hydroxylated α-Al2O3(0001) with 15.3 bridging OH/nm², reaction O-H* + ZrCp(NMe2)3 → O-Zr(C5H5)(NMe2)2* + HNMe2 (first ligand exchange), 1.37 nm² cell / transition-state theory on ωB97M-V//r2SCAN+rVV10 (remark: r2SCAN+rVV10 missed its lab check on barriers) / log10(k/s⁻¹) from the adsorbed state at 100 °C -1.9 / log10(k/s⁻¹) from the adsorbed state at 200 °C 1.2 / log10(k/s⁻¹) from the adsorbed state at 300 °C 3.3 / log10(k/s⁻¹) from the adsorbed state at 400 °C 4.7
the gas-phase dissociation H2S2⁺ → SH⁺ + SH, parent molecule: disulfane / ωB97M-V//ωB97X-D3(BJ) (remark: not checked against measurements) / dissociation energy at 0 K 4.13 eV
amorphous HfO2 with 6.7 OH/nm², reaction [C4H9S]* + Hf(MeCp)2Me2 → Me* + [C4H9S]Hf(MeCp)2Me (Hf(MeCp)2Me2 = dimethylbis(methylcyclopentadienyl)hafnium) at a full inhibitor layer of butanethiol (bound by BuSH + OH* → C4H9S* + H2O; 3.3 per nm²), 1.19 nm² cell, gas at 10 Pa / transition-state theory on HSE06-D3(BJ)//r2SCAN+rVV10 (remark: not checked against measurements; an unconfirmed saddle; in the adsorbed product the ligand only bridges to the surface; one patch of a glass that a learned potential made; the separated products may be too high; with estimated vibrations) / log10(r_net / s⁻¹) per site at 150 °C, competing reactions neglected -11.8 / log10(r_net / s⁻¹) per site at 250 °C, competing reactions neglected -10.3 / log10(r_net / s⁻¹) per site at 350 °C, competing reactions neglected -9.2
(O2)_i in a-InGaO (In:Ga = 2:1), at a site beside a void where it rests at charge 0 as a triplet O2 molecule, with O bonded to no metal, and O bonded to no metal, Fermi level at the conduction band minimum, against O2 gas / DD-PBE0 (remark: a learned potential made the glass; not checked against measurements, and a related check on crystals missed; without dispersion; one site in one model) / formation energy of the defect in the 0 charge state 1.22 eV / formation energy of the defect in the -1 charge state 0.80 eV
clean β-Si3N4(0001) slab, band of the C-C stretch of CH3 bonded to C (mixed with the rock of CH3 bonded to C; the lower in wavenumber of 2 such; one mode per cell) at the reacting site after the step Hf(NEtMe)4 → Hf(NEtMe)3* + NEtMe*, 1.5 nm² cell / r2SCAN+rVV10 (remark: the product may have lower forms) / average bond length for the stretching mode 1.527 Å / Cartesian force constant of the bonded pair projected onto the bond axis 17.4 eV/Å² / assigned motion's contribution to the vibrational band 23 %
gaseous SiHMe2Cl, name: chlorodimethylsilane / ωB97M-V//ωB97X-D3(BJ) (remark: not checked against measurements; the ion is at best metastable) / anion vertical electron detachment energy (VEDE) 1.73 eV
CH3OH adsorbed on Si-terminated IrSi(011) (axes b < a < c) / RPBE//rev-vdW-DF2 (remark: the same calculation in rev-vdW-DF2 missed its lab check) / E_ads (negative if bound) -0.39 eV / energy of formation from CH4(g), H2O(g) and H2(g) 0.90 eV
SiO2 on Si(001) (model 3), Si atom (bonded to 2 O at 1.64 to 1.65 Å and 2 Si at 2.32 to 2.35 Å; 0.6 Å from the defect's centre; 0.9 Å into the Si from the interface) at a regular Si-Si bond with added F (charge 0; spin moment 1 μB; 0.5 Å into the Si from the interface) in a stack / PBEsol ΔSCF on HSE06 geometries (remark: atoms' shifts narrowly missed their lab check; one small model of the interface; the mean of any spin-split line; the passivant doesn't stay bonded at the defect; the named bond stays whole, and another breaks; the frozen core made Si's shifts 12% too large in test molecules) / silicon 2p core-electron binding energy relative to its average inside the Si with the defect absent 1.60 eV
Al2O3 on Al0.25Ga0.75N(0001), mean line of the regular Al atoms inside the amorphous Al2O3 in a stack / PBEsol on HSE06 geometries (remark: one small model of the interface; the glass has partly ordered; the frozen core made Al's shifts 12% off in test molecules) / standard deviation of the site-resolved initial-state Al 2p XPS shifts 0.39 eV
dimerized Si0.5Ge0.5(100)-(2×1) with all dimer atoms singly capped by chlorine, etch step (*Ge)SiCl3 + HCl(g) → *GeH + SiCl4(g) (HCl breaking the last Si-Ge back bond; once the site has reacted with 2 HCl), at the Si that starts bonded to Cl at 2.03, Cl at 2.03, Cl at 2.04 and Ge at 2.43 Å, whose 2.43 Å bond breaks, 1.22 nm² cell / HSE06-D3(BJ)//r2SCAN+rVV10 (remark: includes the strain of a crowded layer; its k-points omit Γ, so the gap may be too wide; one random arrangement of the alloy) / theoretical Eg of the thin slab before reaction, surface states included 2.01 eV / energy of the highest occupied state of the initial slab, referenced to vacuum -6.57 eV / vacuum-referenced lowest unoccupied eigenvalue of the slab prior to the step -4.56 eV
dissociation step *SiH2OH → *SiH2 + *OH on the (110) facet of Mo / rev-vdW-DF2 (remark: not checked against measurements) / reaction energy with each species adsorbed separately -0.35 eV
B/P co-doped amorphous silica (3 B and 2 P per 14 Si, Si28B6P4O75 supercell), reaction B-O + HCl → B-Cl + H-O of one molecule with one B-O bond, at one 1.35 Å bond picked as typical, with the attacked B bonded to 3 O, and the leaving O to 1 B and 1 Si at an angle of 142° to the bond / PBE0-D3(BJ) on r2SCAN+rVV10 geometries (remark: not checked against measurements; the glass is a bond-switching model) / pre-reactive complex energy relative to the separated reactants (free molecule and empty glass) -0.13 eV
pseudomorphic V on bare TiC(100) / r2SCAN+rVV10 (remark: this method missed its lab check on wetting) / film growth energy per atom for ML 1 with unstrained bulk metal as the reference (negative sign = wetting) 0.73 eV / layer 2 addition energy per atom, relative to the equilibrium bulk metal -0.17 eV / layer 3 addition energy per atom, relative to the equilibrium bulk metal -0.14 eV / change in surface free energy from the first ML at 0 K, with the metal chemical potential set to the bulk metal 1.26 J m⁻² / binding energy per atom of the first monolayer relative to free atoms (positive = bound) 4.18 eV
amorphous InGaZnO_x (In/Ga/Zn molar ratio 2/3/1), O atom (bonded to 1 In and 2 Ga at 1.79 to 2.14 Å), defect-free, quenched sample 2 / r²SCAN (remark: such values missed their lab check; a learned potential made the glass) / ¹⁷O C_Q 5.55 MHz / ηQ 0.05
low-density a-InGaZnO4 (ρ = 5.24 g/cm³), In atom (bonded to 5 O; 3.29 Å from the defect) at an O vacancy holding one H (charge -1; as H on metal; the missing O was bonded to 1 In, 1 Ga and 1 Zn; nearest metals Ga at 1.8 Å, Zn at 2.1 Å, In at 2.3 Å, Zn at 2.9 Å and Zn at 3.2 Å) / HSE06 on r2SCAN geometries (remark: such values missed their lab check, which had only other elements; a learned potential made the glass; it may ionize in a larger cell; metals trap two of the electrons, and in HSE06 such forms are almost never as stable as charge +1; the sign means little, as η is near 1) / C_Q (e²qQ/h) of ¹¹⁵In -189 MHz
tetragonal (P42/nmc) HfO2 doped with 3.12 at.% Ce (cation basis), stress-free, one quasi-random Hf31CeO64 cell / r2SCAN+rVV10 (remark: this method missed its lab check; functionals disagree widely) / one third of the trace of the static dielectric tensor at fixed strain 77.7 / ε_min^S (static, smallest principal value) 17.5 / intermediate principal clamped static permittivity ε^S 106.0 / maximum principal value of the clamped static dielectric tensor (constant strain) 109.6
glassy In2O3, O atom (bonded to 4 In; 2.66 Å from the defect) at an O vacancy holding two H (charge 0; as two H on metals; the missing O was bonded to 4 In; nearest metals In at 2.1 Å, In at 2.4 Å, In at 2.7 Å, In at 2.8 Å and In at 3.5 Å) / r²SCAN (remark: such values missed their lab check; a learned potential made the glass; includes a lasting rearrangement of the glass) / ¹⁷O C_Q 2.08 MHz / ηQ 0.43
amorphous SiO2 with 4.1 OH/nm², reaction O-H* + SiMe2(NMe2)2 → O-SiMe2(NMe2)* + HNMe2 (SiMe2(NMe2)2 = bis(dimethylamino)dimethylsilane), 1.45 nm² cell, gas at 10 Pa / transition-state theory on optB88-vdW//r2SCAN+rVV10 (remark: r2SCAN+rVV10 missed its lab check on sticking probabilities; one patch of a glass that a learned potential made; the slab has a lower form) / log10(r_net / s⁻¹) per site at 150 °C, competing reactions neglected 4.1 / log10(r_net / s⁻¹) per site at 250 °C, competing reactions neglected 3.1 / log10(r_net / s⁻¹) per site at 350 °C, competing reactions neglected 1.9 / log10(r_net / s⁻¹) per site at 450 °C, competing reactions neglected 1.0
wurtzite ZnO [P6_3mc, no. 186], complex of a H interstitial and an O monovacancy, net spin 1 μB at charge +2 and 0 μB at charge +1, in a metastable form at charge +1 / HISS (remark: one charge is never the lowest (negative U); the pair isn't bound at some charges; such values missed their lab check) / Eem^vert (e⁻ capture, initial q = +2) 0.73 eV / vertical excitation energy from the defect level to the CBM, initial charge state +1 3.25 eV / vertical transition energy for radiative hole capture, initial charge state +1 0.21 eV / vertical excitation energy from the VBM to the defect level, initial charge state +2 2.73 eV
ordered Hf0.5Zr0.5O2 [Pc, no. 7], Zr monovacancy, an ordered alloy, in its lowest form at each charge / DD-r2SCAN (remark: not checked against measurements) / relaxation volume in charge state -4 with the Fermi level at the valence band maximum 10.1 Å^3 / relaxation volume in charge state -4 with the Fermi level at the conduction band minimum 1.4 Å^3 / dE_f/dε_∥ ((001) biaxial strain, tension positive, charge state -4, EF = E_VBM) -124 meV/% / dE_f/dε (uniaxial stress ∥ [100], tensile ε > 0, q = -4, EF = E_VBM) 45 meV/%
one Ta atom on free-standing monolayer 1T-ZrS2 with two S vacancies, one in each face and as close as they can be / rev-vdW-DF2 on r2SCAN+rVV10 geometries (remark: the same calculation in r2SCAN+rVV10 missed its lab check; includes a lasting relaxation of the sheet; the empty opening is metastable) / transition-state energy for penetration relative to the free atom -5.08 eV / transition-state energy of through-layer migration, adatom on the pristine layer as reference 1.01 eV
AlIr [Pm-3m, no. 221], freestanding 0.75-nm-thick (100)-oriented thin film, 5 atomic layers, both faces Al-terminated, 300 K, current along [011] / PBEsol + non-self-consistent spin-orbit coupling on rescaled r2SCAN geometries (remark: not checked against measurements; run without spin, though it may be magnetic) / conductance per unit width in the ballistic limit 6.21 G₀/nm / ballistic conductance per unit area 0.644 ×10¹⁵ S/m² / ratio of ballistic conductance per cross-sectional area to that of the bulk 2.10 / conductivity relative to bulk at the same constant relaxation time 1.11
La2O3(0001) (hexagonal phase, clean surface), Cl atom (bonded to 3 La of the surface) of the adsorbed product of the step MoO2Cl2 → MoO2Cl* + Cl*, coverage 0.83 per nm² / r2SCAN ΔSCF on r2SCAN+rVV10 geometries (remark: not checked against measurements; the product may have lower forms; a little less sure, as it converged slowly) / Cl 2p3/2 core-level shift with respect to Mo-bound Cl in gaseous MoO2Cl2 -3.38 eV / final-state component ΔE_final of the Cl 2p3/2 shift from Cl bonded to Mo in MoO2Cl2 gas -1.16 eV
F at an interstitial site in amorphous In-Zn oxide (In:Zn = 1:5 at. ratio), at a site where it rests at charge -1 as a fluoride ion, with F bonded to Zn at 1.95 Å, Zn at 2.04 Å, Zn at 2.10 Å, Fermi level at the conduction band minimum, against ½F2 / r²SCAN (remark: a learned potential made the glass; not checked against measurements; one site in one model) / formation energy of the defect in the -1 charge state -2.64 eV